{"compound": "tetragonal PdAuCu₂In₈", "space_group": "I4/mmm", "method": "hybrid DFT (HSE06)", "formation enthalpy [eV/atom]": -0.23}
{"compound": "TiNb4C4", "space_group": "I4/m", "method": "DFT (r2SCAN)", "formation enthalpy [eV/atom]": -0.79}
{"compound": "trigonal VW₃Se₇Te", "space_group": "P3m1", "method": "SevenNet-0 (machine-learned potential)", "remark": "doubtful: it includes the strain energy of another functional's geometry", "formation enthalpy [eV/atom]": -0.58}
{"compound": "orthorhombic HfCr₂N", "space_group": "Immm", "method": "DFT (PBEsol)", "remark": "doubtful", "formation enthalpy [eV/atom]": -0.43}
{"compound": "NiAs-type VS", "method": "vdW-DF2", "formation enthalpy [eV/atom]": -0.81, "observed": "formation enthalpy -188 kJ/mol (B8, 298 K)"}
{"compound": "rhombohedral BaGa₂HfO₆", "space_group": "R3̄", "method": "DFT (r2SCAN)", "formation enthalpy [eV/atom]": -2.81}
{"compound": "trigonal KNaMnCl₆", "space_group": "P312", "method": "MACE-MPA-0 (machine-learned potential)", "formation enthalpy [eV/atom]": -1.45}
{"compound": "Mn2InGe", "space_group": "P4/mmm", "method": "DFT (PBEsol)", "formation enthalpy [eV/atom]": 0.10}
{"compound": "rhombohedral MgLu₂SiSe₆", "space_group": "R3̄", "method": "vdW-DF-cx", "remark": "doubtful: it includes the strain energy of another functional's geometry", "formation enthalpy [eV/atom]": -1.20}
{"compound": "rhombohedral Hg₃Zn₄S₅Se₂", "space_group": "R3m", "method": "MACE-MPA-0 (machine-learned potential)", "formation enthalpy [eV/atom]": -0.48}
{"compound": "hexagonal In₂SnN", "space_group": "P6₃/mmc", "method": "PET-MAD-S 1.6 (machine-learned potential)", "formation enthalpy [eV/atom]": 0.21}
{"compound": "orthorhombic SrMgSn₂Se₄", "space_group": "Imma", "system": "Imma ordering, 62% unlike pairs", "method": "DFT (PBEsol)", "formation enthalpy [eV/atom]": -0.99}
{"compound": "Sc3Te4", "space_group": "I-43d", "method": "DFT-LDA", "formation enthalpy [eV/atom]": -1.12}
{"compound": "Co3Sn4", "space_group": "R-3m", "method": "hybrid DFT (HSE06)", "formation enthalpy [eV/atom]": 0.19}
{"compound": "hexagonal MoNi₇", "space_group": "P6̄m2", "method": "optB86b-vdW", "formation enthalpy [eV/atom]": -0.01}
{"compound": "tetragonal CuFeBi", "space_group": "P4/nmm", "method": "SCAN+rVV10", "remark": "doubtful: it includes the strain energy of another functional's geometry", "formation enthalpy [eV/atom]": 0.18}
{"compound": "rhombohedral MgCd₂Hg₂Te₅", "space_group": "R3m", "method": "optB88-vdW", "remark": "doubtful: it includes the strain energy of another functional's geometry", "formation enthalpy [eV/atom]": -0.39}
{"compound": "cubic ScPtCuSn", "space_group": "F4̄3m", "method": "LAK", "formation enthalpy [eV/atom]": -0.66}
{"compound": "rhombohedral NaBe₂Zn₂P₃", "space_group": "R3̄m", "system": "R3̄m ordering, 100% unlike pairs", "method": "DFT (r2SCAN)", "formation enthalpy [eV/atom]": -0.36}
{"compound": "trigonal LaTaSbO₆", "space_group": "P312", "method": "vdW-DF-C09", "remark": "doubtful: it includes the strain energy of another functional's geometry", "formation enthalpy [eV/atom]": -2.61}
{"compound": "tetragonal BeCdSnPbP₄", "space_group": "I4̄", "method": "hybrid DFT (HSE06)", "formation enthalpy [eV/atom]": -0.09}
{"compound": "cubic NbCoSi", "space_group": "F4̄3m", "method": "r²SCAN+rVV10", "formation enthalpy [eV/atom]": -0.64}
{"compound": "cubic WAs₂", "space_group": "Pa3̄", "method": "DFT (PBEsol)", "formation enthalpy [eV/atom]": 0.58}
{"compound": "cubic Ta₃VC₄", "space_group": "Pm3̄m", "method": "PET-MAD-S 1.6 (machine-learned potential)", "formation enthalpy [eV/atom]": -0.68}